DFT results

In₂Sc (Pnma, #62) was studied in r2SCAN meta-GGA, where its E_f equals -0.41 eV atom⁻¹.
Within r2SCAN meta-GGA, CaRh3SnSi (P-6m2) is found to have an E_f of -0.73 eV atom⁻¹.
Tl4Br3Cl (P2/c) was studied in r2SCAN+rVV10, where its E_f equals -0.98 eV atom⁻¹.
YZrCo8B2 (Cmmm) was studied in r2SCAN meta-GGA, where its E_f equals -0.23 eV atom⁻¹.
FePd₂Pt (P4/mmm, #123) was studied in r2SCAN meta-GGA, where its E_f equals -0.21 eV atom⁻¹.
Ag₃Cl₈Tc (C222, #21) was studied in r2SCAN+rVV10, where its E_f equals -0.80 eV atom⁻¹.
Ge₂RhSc₂ (P4/mbm, #127) was studied in r2SCAN meta-GGA, where its E_f equals -0.98 eV atom⁻¹.
Bi₈Ni₃Sr₄ (P4̄m2, #115) was studied in r2SCAN+rVV10, where its E_f equals -0.49 eV atom⁻¹.
Within r2SCAN+rVV10, GeNi₂Sr₂ (R3̄m, #166) is found to have an E_f of -0.31 eV atom⁻¹.
CsTi3O(PO4)(P2O7)2 (Cm) was studied in r2SCAN meta-GGA, where its E_f equals -2.75 eV atom⁻¹.
Within r2SCAN+U, Co₃CuO₁₆P₄ (Pm, #6) is found to have an E_f of -1.84 eV atom⁻¹.
Ba₂CuO₄Zn (P4/mmm, #123) was studied in r2SCAN meta-GGA, where its E_f equals -1.98 eV atom⁻¹.